DFT results

Task: estimate the PBE0-D3(BJ)/SMD//B3LYP-D4 with 12 explicit outer waters result for the reaction of [Pt(H₂O)₄]²⁺ with CH₂N₅⁻ in water to give [Pt(CH₃N₅)(OH)(H₂O)₂]⁺ and H₂O (ligand, in any protonation state: 5-aminotetrazolate) (remark: the same calculation in ωB97M-V/SMD missed its lab check; the method's mean absolute error on like measurements is 2.2 log units).
Answer: log stability constant (log₁₀ K) at 25 °C 13.1

Task: estimate the r²SCAN result for polar orthorhombic (Pca21) Hf0.5Zr0.5O2 with Be on 9.38% of the cation sites and compensating vacancies on 4.69% of the O sites (stress-free, one quasi-random Zr15Hf14Be3O61 cell, single domain, axis 1 the long one and 3 along the polarization as counted from fluorite) (remark: not checked against measurements).
Answer: piezoelectric stress constant e33 -0.80 C/m², piezoelectric stress constant e31 -1.21 C/m², piezoelectric stress constant e32 -1.11 C/m², piezoelectric stress constant e15 -0.06 C/m² and piezoelectric stress constant e24 0.42 C/m²

Task: estimate the r²SCAN ΔSCF on HSE06+D3(BJ) geometries result for an O atom (bonded to 1 O at 1.46 Å and 2 Hf at 2.17 to 2.18 Å; 0.0 Å from the defect's centre; 1.8 Å into the amorphous HfO2 from the interface) at an O dangling bond (backed by two Hf) (charge +1; 1.8 Å into the amorphous HfO2 from the interface) in a stack of amorphous HfO2 on monolayer MoS2 (remark: atoms' shifts narrowly missed their lab check; one small model of the interface).
Answer: O 1s chemical shift relative to the same atom in the absence of the defect 0.98 eV

Task: estimate the transition-state theory on r²SCAN+rVV10 result for the reaction Ru(chd)(CO)3 → Ru(chd)(CO)2* + CO (Ru(chd)(CO)3 = tricarbonyl(1,3-cyclohexadiene)ruthenium) at a full inhibitor layer of bis(dimethylamino)dimethylsilane (bound by SiMe2(NMe2)2 + H* → SiC4H12N* + C2H7N; 0.7 per nm²) on methylated amorphous SiO2 (a model of SiOCH), with 2.8 Si-CH3 and 1.4 OH per nm² (1.45 nm² cell, gas at 10 Pa) (remark: not checked against measurements; a spectator ligand has slipped on or left its metal; from a constrained structure, not a true saddle; one patch of a glass that a learned potential made; the constraint may raise the top; the slab may have a lower form; the true top may be higher; with estimated vibrations).
Answer: log10 of the frequency factor for reaction of the adsorbed molecule in s⁻¹ at 250 °C 12.7 and log10 of the rate constant from the adsorbed state in s⁻¹ at 250 °C -9.9

Task: estimate the PBEsol at r²SCAN's lattice result for the oxygen-zirconium pair (ON–ZrAl) in w-AlN (defect charge 0, Cs point symmetry) (remark: the ground state's spin is unsure).
Answer: mean O–Al distance (defect O to 2 Al neighbours) 1.830 Å

Task: estimate the r²SCAN result for an extra rhodium atom in fluorosilicate glass (SiOF) with F content of 7% (q = -1, ensemble mean over amorphous models, lowest-energy site in each) (remark: this method missed its lab check; the glass is a bond-switching model).
Answer: separation of the rhodium atom from its closest neighbor 2.02 Å

Task: estimate the r²SCAN result for an O atom (bonded to 1 In, 1 Ga and 2 Zn at 1.85 to 2.22 Å) in amorphous form of InGaZnO₄ (defect-free, melt-quenched sample 5) (remark: such values missed their lab check; a learned potential made the glass).
Answer: nuclear quadrupole coupling constant C_Q of ¹⁷O 2.71 MHz and EFG tensor asymmetry 0.65

Q: What does harmonic transition-state theory on r²SCAN+rVV10//rev-vdW-DF2 give for the decomposition of chemisorbed or physisorbed CH₂ to surface-bound CH and H on Ni/Si-terminated NiSi(111) (remark: the same calculation in rev-vdW-DF2 missed its lab check on barriers)?
A: The log10 k_fwd (s⁻¹) at 200 °C is 0.2, the log10 k_fwd (s⁻¹) at 300 °C is 2.5, the log10 k_fwd (s⁻¹) at 400 °C is 4.1 and the log₁₀(k_−1/s⁻¹), reverse step, per site with θ = 1 for each reacting adsorbate, T = 300 °C is 1.2.

Q: What does HSE06 on r²SCAN geometries give for a Ga atom (bonded to 5 O; 3.94 Å from the defect) at an O vacancy holding one H (charge +1; as H on metal; the missing O was bonded to 2 In and 1 Ga; nearest metals Ga at 1.9 Å, In at 2.2 Å, In at 2.4 Å, Ga at 3.0 Å and Ga at 3.4 Å) in amorphous ternary oxide containing indium and gallium in a mole ratio of 1 to 2 (remark: such values missed their lab check; a learned potential made the glass; the sign means little, as η is near 1)?
A: The C_Q(⁷¹Ga) is -18.5 MHz.

Task: estimate the ωB97M-V without VV10//ωB97X-D3(BJ) result for gaseous ZnMe(NMe2) (name: (dimethylamido)(methyl)zinc) (remark: not checked against measurements).
Answer: α_iso (static, electronic) 11.2 Å³

Task: estimate the optB88-vdW//rev-vdW-DF2 result for splitting of RuO(C₆H₆)* into co-products RuO* and C₆H₆* on the (101̄1) face of ruthenium (remark: the same calculation in rev-vdW-DF2 missed its lab check; close to its periodic image, so may depend on the cell's size).
Answer: activation energy from the adsorbed reactant 0.14 eV

Task: estimate the HSE result for an added N atom (bonded to 1 H at 1.01 Å, 1 Al at 1.82 Å, 1 Ga at 1.98 Å and 1 In at 2.21 Å; 0.7 Å into the amorphous InGaZnO4 from the interface) at an O vacancy with added NH (charge 0; 1.2 Å into the amorphous InGaZnO4 from the interface) in a stack of amorphous InGaZnO₄ with an amorphous Al₂O₃ overlayer (remark: one small model of the interface).
Answer: ground-state IAO charge of N -0.93 e